YMnC2 [P63/mmc], Ge substituting for C, 1 in 16 | HSE06 | density of states within about 0.4 eV of the Fermi level: 0.197 states/eV per atom | spin polarisation near the Fermi level: -24.98 % | net spin moment of the cell: 27.32 μB | largest spin moment on one atom: 3.736 μB
PoSe3 [Im-3m], (001) surface, 11.7 Å film | r2SCAN (remark: doubtful: the k-mesh, or the interpolation on it, may be too coarse) | surface energy: 0.12 J/m2
(110) MgY2F8 surface [C2/m, monoclinic], thickness t = 11.0 Å | mBEEF | ionization energy: 8.59 eV
TiTaMn4 [F-43m, cubic] | PBEsol+DMFT | largest lasting moment of a d shell in the paramagnet: 0.804 μB | largest instantaneous moment of a d shell: 2.174 μB
SnSi7C8 [C2, monoclinic], neutral Si vacancy (VSi) (site 4 of 4), calculated in a cell of 48 atoms | r2SCAN | net spin moment of the cell: 2 μB | largest spin moment on one atom: 0.457 μB
Cu2In2S3Te [C2], Pb substituting for Cu, 1 in 8 | r2SCAN+SOC (remark: doubtful: it includes the strain energy of another functional's geometry) | substitution energy: 1.33 eV
La2IrSn8 [Cmmm, orthorhombic] | r2SCAN | density of states within about 0.4 eV of the Fermi level: 0.396 states/eV per atom
(110) Fe4Pt surface [I4/m, tetragonal], thickness t = 4.6 Å | r2SCAN+rVV10 | calculated band gap: 0.00 eV
RuPdGa2 [Fm-3m, cubic], Co-for-Ru substitution (CoRu), substitution level 1/8 | PBEsol | substitution energy: 0.44 eV
(11-20) Cd3Zn2SSe4 surface [R3m, rhombohedral], thickness t = 4.1 Å | HSE06 | calculated band gap: 3.00 eV
Ta4Nb4Co [I4/mmm, tetragonal] | PBEsol | energy of formation: 0.00 eV/atom
Pd2ZnIn2, slab cut parallel to the (100) plane, thickness t ≈ 10 Å (ordered-cell indices), Mg substitution at the outermost In sites | PBEsol | work function: 3.93 eV
(10-10) BaPdAg2 surface [R-3m, rhombohedral], thickness t = 8.0 Å | PBEsol (remark: doubtful: the cells may differ in a second way, such as a distortion that only some of them made, so their differences needn't come from the stated change) | work function: 3.67 eV
Pt4CuAl3 [Fmmm, orthorhombic] | r2SCAN | lattice constant a: 5.637 Å | lattice constant b: 5.641 Å | lattice constant c: 14.13 Å | density: 13.67 g/cm³ | mean distance to the nearest neighbour: 2.628 Å | shortest distance between two atoms: 2.605 Å
La2Ni3AgSi4 [P-4m2, tetragonal], neutral Ag-on-La antisite (AgLa), calculated in a cell of 30 atoms | r2SCAN | mean outward shift of the defect site's first shell of neighbours: -0.031 Å | largest shift of a host atom: 0.132 Å
Bi2O2ClBr [P4mm, tetragonal], Hf-for-Bi substitution (HfBi) (site 2 of 2), substitution level 1/8 | AM05 (remark: doubtful) | net spin moment of the cell: 0.333 μB | largest spin moment on one atom: 0.015 μB
Ti2Co2Cu [P4/mbm, tetragonal] | r2SCAN | density of states within about 0.2 eV of the Fermi level: 0.756 states/eV per atom
AuAg5 [P4/mmm] | PET-OMAD-S (machine-learned potential) | volume: 16.6 Å³/atom
2H-BaNiO3 [P63/mmc], Si substituting for O, 1 in 18 | HSE06 | calculated gap between filled and empty levels: 1.533 eV | net spin moment of the cell: 4 μB | largest spin moment on one atom: 0.878 μB
ScTiNi2 [P4/mmm], (110) surface, 4.3 Å film | HSE06 | calculated band gap: 0.00 eV
(010) Cu2HgGeSSe3 surface [Cm, monoclinic], thickness t = 8.0 Å | PBEsol | surface energy: 0.48 J/m2
NiAg8In5 [Pm, monoclinic], neutral In vacancy (VIn) (site 5 of 5), 28-atom supercell, elemental reference states | SevenNet-l3i5 (machine-learned potential) | defect formation energy: 0.48 eV
Hg3CdSeSTe2 [Pm, monoclinic] | PET-OMat-S (machine-learned potential) | volume: 32.6 Å³/atom
MgCd2Sn2Se5 [Cm, monoclinic], neutral Se vacancy (VSe) (next to 3 Cd and 3 Mg), calculated in a cell of 30 atoms | rMS-RPBEl | density of states within about 0.4 eV of the Fermi level: 0.055 states/eV per atom
TaCr5 [Cmmm, orthorhombic] | r2SCAN | calculated band gap: 0.00 eV
PdAl [P213, cubic], Mn-for-Pd substitution (MnPd), substitution level 1/32 | r2SCAN+rVV10 | density of states within about 0.4 eV of the Fermi level: 0.216 states/eV per atom | spin polarisation near the Fermi level: -8.81 % | net spin moment of the cell: 4.232 μB | largest spin moment on one atom: 3.908 μB
NdP5 [P21/m], (001) surface, 10.4 Å film | PBEsol | net moment: 0.51 μB/atom
LiMnF4 [P21/c], (110) surface, 8.5 Å film | r2SCAN+rVV10 (remark: doubtful: it includes the strain energy of another functional's geometry) | surface energy: 0.89 J/m2
Au4Al3 [I4/mmm, tetragonal] | SevenNet-0 (machine-learned potential) (remark: without LO-TO splitting) | top optical phonon: 308 cm-1
(11-20) SrMg2Rh surface [R3m, rhombohedral], thickness t = 9.2 Å | r2SCAN | work function: 3.21 eV
V2Cr3 [I4/mmm, tetragonal] | HSE06 | density of states within about 0.4 eV of the Fermi level: 0.558 states/eV per atom
BaAg3In [I4mm, tetragonal] | SCAN+rVV10 (remark: doubtful: it includes the strain energy of another functional's geometry) | energy of formation: -0.25 eV/atom